When monoclinic Hf$_3$Rh$_2$PdGaAl$_2$ (space group Cm, no. 8) is calculated with DFT (PBEsol), the DOS within ~0.4 eV of E$_F$ is 0.471 states/eV per atom. When a neutral Bi-on-Rh antisite in monoclinic RhAu$_2$Bi$_4$ (space group C2/m, no. 12) (28-site supercell) is calculated with DFT (PBEsol), the DOS within ~0.4 eV of E$_F$ is 0.476 states/eV per atom. We ran r²SCAN+SOC on Sn substituting for W (14-fold site) in W (space group Pm-3n) (1 in 32) and found that its DOS within ~0.4 eV of E$_F$ is 0.402 states/eV per atom. When a neutral Ge vacancy (site 3 of 3) in IrGe2 (space group C2/m) (36-atom cell) is calculated with SCAN+rVV10, the DOS within ~0.4 eV of E$_F$ is 0.389 states/eV per atom. When a neutral V interstitial in Ba3Hf2VO9 (space group P-3m1) (30-atom cell) is calculated with r2SCAN meta-GGA (remark: doubtful), the DOS within ~0.4 eV of E$_F$ is 0.132 states/eV per atom. We ran WC on monoclinic Sr$_2$RuCoO$_6$ (space group C2/m, no. 12) and found that its DOS within ~0.4 eV of E$_F$ is 0.653 states/eV per atom, its spin polarization near E$_F$ is 9.51 % and its maximum site-projected spin moment is 2.571 μB. We ran DFT (PBEsol) on Sr4Ni3PdIn4 (space group Pm) and found that its DOS within ~0.4 eV of E$_F$ is 0.621 states/eV per atom and its alloy formation enthalpy from the Pnma parent compounds SrPdIn and SrNiIn is 0.971 meV per atom. We ran DFT (PBEsol) on a neutral Ge vacancy in Ni3GeSi2 (space group P21/m) (24-atom cell) and found that its DOS within ~0.4 eV of E$_F$ is 0.274 states/eV per atom. We ran MS-PBEl on a neutral Zr vacancy in cubic ScZrIrAg (space group F$\bar{4}$3m, no. 216) (32-site supercell) and found that its DOS within ~0.4 eV of E$_F$ is 0.711 states/eV per atom. We ran HSEsol on monoclinic CoCu$_2$Al$_8$ (space group C2/m, no. 12) and found that its DOS within ~0.4 eV of E$_F$ is 0.244 states/eV per atom. When a neutral H interstitial in tetragonal CaAu$_2$Ge$_2$ (space group I4/mmm, no. 139) (25-site supercell) is calculated with vdW-DF, the DOS within ~0.4 eV of E$_F$ is 0.307 states/eV per atom. We ran HSE06 hybrid DFT on a W dopant on a Ti site in tetragonal HfTiTaPd (space group P4mm, no. 99) (1 of 8 replaced) and found that its DOS within ~0.4 eV of E$_F$ is 0.694 states/eV per atom. We ran r2SCAN meta-GGA on a S dopant on an As site (site 3 of 4) in trigonal In$_3$Al$_3$N$_2$As$_4$ (space group P3m1, no. 156) (1 of 12 replaced) and found that its DOS within ~0.4 eV of E$_F$ is 0.075 states/eV per atom. We ran DFT (PBEsol) on a Cu dopant on a Co site in cubic NbRuCo$_4$ (space group F$\bar{4}$3m, no. 216) (1 of 16 replaced) and found that its DOS within ~0.4 eV of E$_F$ is 1.319 states/eV per atom, its spin polarization near E$_F$ is -36.44 %, its net spin magnetization integrated over the cell is 21.56 μB and its maximum site-projected spin moment is 1.385 μB. We ran r2SCAN meta-GGA on orthorhombic ZrTiCoGe (space group Pmc2$_1$, no. 26) and found that its DOS within ~0.4 eV of E$_F$ is 0.797 states/eV per atom. When an As dopant on a Ge site (site 2 of 2) in orthorhombic Si$_2$CGe (space group Cmm2, no. 35) (dopant: As, 25%) is calculated with r2SCAN meta-GGA, the DOS within ~0.4 eV of E$_F$ is 0.129 states/eV per atom. We ran DFT (PBEsol) on a neutral Au-on-Ta antisite (site 1 of 2) in hexagonal Ta$_4$AuC$_2$P (space group P$\bar{6}$m2, no. 187) (32-site supercell) and found that its DOS within ~0.4 eV of E$_F$ is 0.419 states/eV per atom. We ran r²SCAN+rVV10 on Mn substituting for Mo in Nb3Mo (space group Fm-3m) (1 in 8) and found that its DOS within ~0.4 eV of E$_F$ is 1.032 states/eV per atom. We ran r²SCAN+SOC on a Br dopant on a Te site in hexagonal Zr$_6$VTe$_2$ (space group P$\bar{6}$2m, no. 189) (dopant: Br, 25%) and found that its DOS within ~0.4 eV of E$_F$ is 0.873 states/eV per atom. When a Ba dopant on a Sr site in hexagonal SrCuP (space group P$\bar{6}$m2, no. 187) (1 of 8 replaced) is calculated with HSE06 hybrid DFT, the DOS within ~0.4 eV of E$_F$ is 0.086 states/eV per atom. We ran r2SCAN meta-GGA on a Cd dopant on a Mg site in rhombohedral MgLaPd$_4$In$_2$ (space group R$\bar{3}$m, no. 166) (1 of 4 replaced) and found that its DOS within ~0.4 eV of E$_F$ is 0.472 states/eV per atom. When a Nb dopant on an Y site in α-YC$_2$ (1 of 8 replaced) is calculated with r2SCAN meta-GGA, the DOS within ~0.4 eV of E$_F$ is 0.261 states/eV per atom. When the neutral Os self-interstitial in trigonal BaOsFeO$_6$ (space group P312, no. 149) (27-site supercell) is calculated with r²SCAN+rVV10 (remark: doubtful), the DOS within ~0.4 eV of E$_F$ is 0.223 states/eV per atom, the spin polarization near E$_F$ is 13.45 %, the net spin magnetization integrated over the cell is 12 μB and the maximum site-projected spin moment is 3.751 μB. When a neutral W-on-Se antisite (site 1 of 7) in TaW3SSe7 (space group Cm) (24-atom cell) is calculated with rVV10, the DOS within ~0.4 eV of E$_F$ is 0.437 states/eV per atom.